{"formula": "GeSb₂O₆", "sg": "P3̄1m, no. 162", "xc": "DFT (LDA)", "elastic-constant Debye temperature TD [K]": 410.2}